Simulation summary

Crystal, System, Theory, Remark, "Base-10 logarithm of the reaction probability per incident gas molecule at 300 °C, if not blocked by the layer"
reaction Rh(CH2CHCHCH2)(Cp)* → Rh(Cp)* + CH2CHCHCH2* on Rh(111) precovered with 10.2 O per nm², cell cross-section 1.57 nm^2, harmonic transition-state theory on rev-vdW-DF2, "this method missed its lab check on clean surfaces' barriers; any barrier to entering the layer is left out; DFT didn't follow the whole path; may be too fast, as any rise to the separated fragments isn't counted", -0.3
reaction Mo((CH₃)₃CN)2Cl₂* → Mo((CH₃)₃CN)Cl₂* + (CH₃)₃CN* on Mo(110) precovered with 11.4 O per nm², cell cross-section 1.75 nm^2, harmonic transition-state theory on RPBE//rev-vdW-DF2, "the layer has a lower arrangement that the search missed; the layer rearranges into a higher form than its reference, and a lower one may exist; may be too fast, as any rise to the separated fragments isn't counted", -36.0
reaction Ru(tmm)(CO)3* → Ru(tmm)(CO)2* + CO* on Ru(10-15) precovered with 11.8 H per nm², "1.69 nm² cell, tmm: trimethylenemethane", harmonic transition-state theory on RPBE//rev-vdW-DF2, "may be too fast, as any rise to the separated fragments isn't counted", -3.1